We ran DFT-r2SCAN on an In atom (neighbours O at 2.10, 2.14, 2.16, 2.21, 2.32 and 2.33 Å; nearest metal In at 3.09 Å; 4.49 Å from the defect) at an O vacancy holding two H (charge +1; as two H on metals; the missing O was bonded to 2 In and 2 Zn; nearest metals In at 2.0 Å, In at 2.2 Å, Zn at 2.2 Å, Zn at 2.3 Å and Ga at 3.4 Å) in InGaZnO₄ in a low-density amorphous state at 5.24 g/cm³ (remark: a learned potential made the glass; this form is never the stable one in HSE06) and found that its integrated s spin density within the atom's PAW sphere is -0.002 electrons, its p component of the local spin magnetization in the PAW sphere is 0.001 electrons and its local d spin magnetization in the PAW sphere is 0.004 electrons.
When the reaction O-H* + Mn(EtCp)2 → O-Mn(EtCp)* + EtCpH (first ligand exchange) on α-cristobalite SiO2(101) with 4.9 single silanols per nm² (1.63 nm² cell) is calculated with HSE06-D3(BJ)//r2SCAN+rVV10 (remark: r2SCAN+rVV10 missed its lab check on barriers; a higher saddle may lie on the way; a spin crossing wasn't calculated), the activation barrier from the adsorbed state is 0.06 eV, the barrier for the back reaction of the adsorbed products is 0.69 eV and the effective energy barrier including the desorption step (largest climb from any state to any later state) is 1.09 eV.